Computed values

formula & space group & case & theory & remark & result \\
\hline
HgZn7S8 & P3m1 & neutral Zn vacancy (site 2 of 7), 48-atom cell, from the pure elements & HSE & doubtful: it includes the strain energy of another functional's geometry & defect formation enthalpy ΔHf 4.93 eV \\
Y3Ga & Cmmm & - & PET-MAD-S 1.6 (machine-learned potential) & - & G_Hill 24.30 GPa; isotropic Young's modulus in the Voigt–Reuss–Hill (VRH) scheme 62.36 GPa; VRH Poisson's ratio 0.283; polycrystalline longitudinal elastic wave velocity vl 4.036 km s⁻¹; polycrystalline shear wave velocity 2.220 km s⁻¹; θD^el 241.7 K \\